When La in solid solution in cubic RhAl (rhodium aluminide) (space group #221) (element-rich limits at μ_i = μ_i(pure element) or where a vacancy formation energy reaches zero, other compounds neglected) is calculated with optB86b-vdW on r²SCAN geometries (remark: the same calculation in r2SCAN missed its lab check; may not be converged with the cell's size; this route is in doubt), the Rh-rich equilibrium activation enthalpy of diffusion via V_Rh, with its most stable site as the zero of energy is 8.83 eV and the equilibrium activation energy for diffusion by the Rh vacancy mechanism, relative to its most stable site (Al-rich limit) is 3.64 eV.